Computed values

We ran r2SCAN+rVV10 on a Hf2S(10-10)/cubic TaN(100) stack and found that its separation work is 2.36 J/m², its minimum distance across the interface d_min is 2.25 Å and its junction contact potential is 1.20 eV.